Simulation summary

single platinum atom on the (110) face of copper; transition-state theory on RPBE with r²SCAN+rVV10's prefactor (remark: the same calculation in r2SCAN+rVV10 missed its lab check on barriers; the prefactor is assumed, and may be tenfold off); rate per path of exchange with a surface atom (25 °C): 2.5e+07 s⁻¹; rate per path of exchange with a surface atom (100 °C): 2.4e+08 s⁻¹; rate per path of exchange with a surface atom (250 °C): 3.1e+09 s⁻¹; rate per path of exchange with a surface atom (400 °C): 1.3e+10 s⁻¹
single W adatom on the Ta(110) surface whose outermost layer is one-quarter Cu; transition-state theory on PBEsol with r²SCAN+rVV10's prefactor (remark: not checked against measurements; the added element's arrangement is assumed; the prefactor is assumed, and may be tenfold off); rate per path of exchange with a surface atom (25 °C): 140000 s⁻¹; rate per path of exchange with a surface atom (100 °C): 4.2e+06 s⁻¹; rate per path of exchange with a surface atom (250 °C): 2.1e+08 s⁻¹; rate per path of exchange with a surface atom (400 °C): 1.8e+09 s⁻¹
single Cu adatom on the Al(111) surface whose outermost layer is one-quarter Co; transition-state theory on PBEsol (remark: not checked against measurements; the adatom is partly embedded, or the surface buckles under it; the clean slab's structure differs between functionals; the added element's arrangement is assumed; the prefactor is assumed, and may be tenfold off); rate per path of exchange with a surface atom (25 °C): 7.7e-13 s⁻¹; rate per path of exchange with a surface atom (100 °C): 7.1e-08 s⁻¹; rate per path of exchange with a surface atom (250 °C): 0.033 s⁻¹; rate per path of exchange with a surface atom (400 °C): 45 s⁻¹
single germanium atom on the (110) face of rhodium; transition-state theory on PBEsol (remark: the same calculation in r2SCAN+rVV10 missed its lab check on barriers; the prefactor is assumed, and may be tenfold off); rate per path of exchange with a surface atom (25 °C): 0.00059 s⁻¹; rate per path of exchange with a surface atom (100 °C): 0.77 s⁻¹; rate per path of exchange with a surface atom (250 °C): 2700 s⁻¹; rate per path of exchange with a surface atom (400 °C): 250000 s⁻¹
single iridium atom on the (100) face of iron; transition-state theory on RPBE (remark: the same calculation in r2SCAN+rVV10 missed its lab check on barriers; the prefactor is assumed, and may be tenfold off); rate per path of exchange with a surface atom (25 °C): 0.00017 s⁻¹; rate per path of exchange with a surface atom (100 °C): 0.45 s⁻¹; rate per path of exchange with a surface atom (250 °C): 3900 s⁻¹; rate per path of exchange with a surface atom (400 °C): 650000 s⁻¹
a single Bi adatom on Pd(100); transition-state theory on RPBE with PBEsol's prefactor (remark: the same calculation in r2SCAN+rVV10 missed its lab check on barriers; the program warned about an electronic state; the slab's magnetism may be an artefact; the prefactor is assumed, and may be tenfold off); rate per path of exchange with a surface atom (25 °C): 5.9e-05 s⁻¹; rate per path of exchange with a surface atom (100 °C): 0.12 s⁻¹; rate per path of exchange with a surface atom (250 °C): 770 s⁻¹; rate per path of exchange with a surface atom (400 °C): 97000 s⁻¹
single gold atom on the (0001) face of zinc; transition-state theory on r²SCAN+rVV10 (remark: this method missed its lab check on barriers; the prefactor is assumed, and may be tenfold off); rate per path of exchange with a surface atom (25 °C): 2.1 s⁻¹; rate per path of exchange with a surface atom (100 °C): 480 s⁻¹; rate per path of exchange with a surface atom (250 °C): 240000 s⁻¹; rate per path of exchange with a surface atom (400 °C): 7.5e+06 s⁻¹
single zirconium atom on the (211) face of tungsten; transition-state theory on r²SCAN+rVV10 with PBEsol's prefactor (remark: this method missed its lab check on barriers; the program warned about an electronic state; the slab's magnetism may be an artefact; the prefactor is assumed, and may be tenfold off); rate per path of exchange with a surface atom (25 °C): 3.3e-28 s⁻¹; rate per path of exchange with a surface atom (100 °C): 3.5e-20 s⁻¹; rate per path of exchange with a surface atom (250 °C): 4.8e-11 s⁻¹; rate per path of exchange with a surface atom (400 °C): 5.6e-06 s⁻¹
single nickel atom on the (211) face of molybdenum; transition-state theory on RPBE with r²SCAN+rVV10's prefactor (remark: the same calculation in r2SCAN+rVV10 missed its lab check on barriers; the prefactor is assumed, and may be tenfold off); rate per path of exchange with a surface atom (25 °C): 7.7e-13 s⁻¹; rate per path of exchange with a surface atom (100 °C): 6.9e-08 s⁻¹; rate per path of exchange with a surface atom (250 °C): 0.030 s⁻¹; rate per path of exchange with a surface atom (400 °C): 41 s⁻¹